{"compound": "F9 Ga2 Sc1", "space_group": "P-3m1, no. 164", "method": "LDA", "remark": "doubtful: it includes the strain energy of another functional's geometry", "ΔH_f [eV atom⁻¹]": -3.24}
{"compound": "In4 Mg1 Sr5(110) surface", "space_group": "P4/mmm, no. 123", "system": "5.7 Å film", "method": "HSE", "work function Φ [eV]": 2.67}
{"compound": "IrPTe", "space_group": "Pca21", "method": "PET-OMAD-S (machine-learned potential)", "bulk modulus K [GPa]": 157}
{"compound": "Ba1 Mg2 Sb2", "space_group": "C2/c, no. 15", "system": "Te substituting for Sb (Te_Sb), 1 in 16", "method": "LDA", "remark": "doubtful", "net μ_spin per cell [Bohr magnetons]": 0.001, "maximum site-projected spin moment [Bohr magnetons]": 0.001}
{"compound": "Mn2 O6 Zn1", "space_group": "P-31m, no. 162", "method": "r²SCAN", "remark": "without LO-TO splitting", "highest optical phonon frequency at Γ [1/cm]": 653}
{"compound": "CoNi2Cu2Al5", "space_group": "P4mm", "system": "Pb substituting for Al (next to 6 Al, 4 Co and 4 Cu), 1 in 20", "method": "r²SCAN", "substitutional energy [eV]": 3.25}
{"compound": "Ba1 Hf2 O5", "space_group": "C2/m, no. 12", "method": "DD-RSH-CAM", "calculated largest spacing between adjacent energy levels near the Fermi level [eV]": 6.556, "calculated energy gap between occupied and unoccupied states [eV]": 6.556}
{"compound": "Ni1 Ti3", "space_group": "Pm-3n, no. 223", "system": "Mo substituting for Ti (Mo_Ti), 1 in 24", "method": "GGA-PBEsol", "substitutional energy [eV]": -0.21}
{"compound": "Pb5 S6 Sn1(010) surface", "space_group": "C2/m, no. 12", "system": "18.7 Å film", "method": "r²SCAN", "γ_surf [J m⁻²]": 0.40}
{"compound": "Au1 Na1 Pb1 Te2", "space_group": "P-1, no. 2", "system": "neutral Pb interstitial (Pb_i), 30-atom cell, from the pure elements", "method": "SG4", "remark": "doubtful: it includes the strain energy of another functional's geometry", "defect formation enthalpy ΔH_f [eV]": 1.15}
{"compound": "6H-ZnS", "space_group": "P6_3mc, no. 186", "observed": "a = 3.82, c = 18.71 Å (6H)", "method": "r²SCAN", "length of lattice vector a [angstrom]": 3.806, "c lattice constant [angstrom]": 18.69}
{"compound": "Al1 Cl6 Co1", "space_group": "C2, no. 5", "system": "isolated sheet, 2 layers", "method": "HSE", "calculated energy gap [eV]": 3.58}
{"compound": "ordered Sn0.625Ge0.375O", "space_group": "Pmm2, no. 25", "method": "HSE", "calculated largest spacing between adjacent energy levels near the Fermi level [eV]": 0.672, "calculated energy gap between occupied and unoccupied states [eV]": 0.672}
{"compound": "chalcopyrite-type ZnGeP2", "system": "Co substituting for Ge (Co_Ge), 1 in 8", "method": "r²SCAN+rVV10", "substitutional energy [eV]": 1.26}
{"compound": "cubic Y2O3", "space_group": "Ia-3, no. 206", "system": "Nb substituting for Y (Nb_Y) (site 1 of 2), 1 in 16", "method": "MACE-MPA-0 (machine-learned potential)", "substitutional energy [eV]": 3.26}
{"compound": "Ag1 Cu9(110) surface", "space_group": "Pmmm, no. 47", "system": "6.3 Å film", "method": "r²SCAN-L", "remark": "doubtful", "density of electronic states g(E) within roughly 0.2 eV on either side of the Fermi level [states/eV per atom]": 0.285}
{"compound": "Fe4 Ni5", "system": "slab cut parallel to the (100) plane, about 11 Å thick ({110} on the underlying cubic axes), with Mn for the outermost Fe", "method": "GGA-PBEsol", "⟨d_NN⟩ [angstrom]": 2.424, "geometric thickness (center to center of the outermost atoms) [angstrom]": 10.53, "nearest-neighbour separation between a substitutional atom and the host film [angstrom]": 2.523}
{"compound": "Lu1 O4 V1", "space_group": "C2/c, no. 15", "system": "Pd substituting for Lu (Pd_Lu), 1 in 4", "method": "r²SCAN+D3(BJ)-ATM", "substitutional energy [eV]": 11.17}
{"compound": "Al4 Cu5 Ni1(010) surface", "space_group": "Cm, no. 8", "system": "4.1 Å film", "method": "r²SCAN", "density of electronic states g(E) within roughly 0.2 eV on either side of the Fermi level [states/eV per atom]": 0.479}
{"compound": "Ir1 Si1 Y1(010) surface", "space_group": "Pnma, no. 62", "system": "8.4 Å film", "method": "PET-OMat-S (machine-learned potential)", "γ_surf [J m⁻²]": 1.51}
{"compound": "C5 Ta4 Zr1(110) surface", "space_group": "I4/mmm, no. 139", "system": "9.0 Å film", "observed": "Ta0.8Zr0.2C (alloy): work function 4.01 eV (polycrystal, 1800 K, effective work function for A = 120 A/cm2/K2, vacuum hot-pressed, thermionic emission)", "method": "r²SCAN", "work function Φ [eV]": 3.34}
{"compound": "Sc2Ni4GaGe3", "space_group": "P-4m2", "system": "Sn substituting for Ga, 1 in 4", "method": "r²SCAN", "density of electronic states g(E) within roughly 0.4 eV on either side of the Fermi level [states/eV per atom]": 0.579}
{"compound": "Ag2 Si4 Y3", "space_group": "C2/m, no. 12", "system": "Ge substituting for Si (Ge_Si) (next to 2 Ag and 1 Si), 1 in 12", "method": "r²SCAN", "length of lattice vector a [angstrom]": 10.75, "b lattice parameter [angstrom]": 4.241, "c lattice constant [angstrom]": 8.227, "average nearest-neighbor distance at the 3-coordinate dopant site [angstrom]": 2.472, "per-atom volume change ΔV/V_0 [%]": 0.361}
{"compound": "ordered InTe0.5Se0.5", "space_group": "P6_3mc, no. 186", "system": "isolated sheet, 1 layer", "method": "r²SCAN+D3(BJ)", "CBM effective mass [mₑ]": 0.19}
{"compound": "F1 Ni1 O2(110) surface", "space_group": "C222_1, no. 20", "system": "4.0 Å film", "method": "PBEsol+DMFT", "largest screened d-shell local moment in the paramagnetic phase [Bohr magnetons]": 1.336, "largest instantaneous d-shell magnetic moment [Bohr magnetons]": 1.612}
{"compound": "Co3 Ta1(0001) surface", "space_group": "P6_3/mmc, no. 194", "system": "4.1 Å film", "method": "r²SCAN", "density of electronic states g(E) within roughly 0.2 eV on either side of the Fermi level [states/eV per atom]": 0.758, "spin polarization ratio near the Fermi energy [%]": -63.19, "maximum site-projected spin moment [Bohr magnetons]": 1.294}
{"compound": "C1 Co2 Mg1 Rh1", "space_group": "P4/mmm, no. 123", "system": "neutral Mg on the Rh site (Mg_Rh), 30-atom cell, from the pure elements", "method": "GGA-PBEsol", "defect formation enthalpy ΔH_f [eV]": 0.94}
{"compound": "I2 K1 Tl1(11-20) surface", "space_group": "R-3m, no. 166", "system": "7.4 Å film", "method": "GGA-PBEsol", "γ_surf [J m⁻²]": 0.19}
{"compound": "Mo5 W4 Zr1", "space_group": "P4/mmm, no. 123", "method": "EAM (force field)", "isotropic shear modulus μ (Hill approximation) [GPa]": 106.8, "Young's modulus E in the Hill approximation [GPa]": 276.9, "second-order elastic constant C11 [GPa]": 437.1, "second-order elastic constant C12 [GPa]": 176.0, "second-order elastic constant C13 [GPa]": 170.2, "second-order elastic constant C33 [GPa]": 238.0}
{"compound": "Mo1 Ta8 V3", "space_group": "I4mm, no. 107", "method": "r²SCAN", "ρ [g cm⁻³]": 14.07, "⟨d_NN⟩ [angstrom]": 2.758, "length of lattice vector a [angstrom]": 4.544, "c lattice constant [angstrom]": 19.39, "Mo–neighbour distance averaged over the 8 closest atoms [angstrom]": 2.759, "V–neighbour distance averaged over the 8 closest atoms [angstrom]": 2.751}
{"compound": "Ag2 Ca1 Zn2", "space_group": "I4/mmm, no. 139", "system": "In substituting for Ag (In_Ag), 1 in 10", "method": "r²SCAN", "substitutional energy [eV]": -0.28}
{"compound": "Sc5 Si2 Te1", "space_group": "Fmmm, no. 69", "system": "neutral Si on the Te site (Si_Te), 32-atom cell, from the pure elements", "method": "LDA", "remark": "doubtful: it includes the strain energy of another functional's geometry", "defect formation enthalpy ΔH_f [eV]": 1.07}